DFT-PBEsol run on rutile-type ruthenia finished: unit cell dimension a = 4.465 angstrom, unit-cell parameter c = 3.093 angstrom; vs measured: a = 4.51, c = 3.11 Å (tetragonal)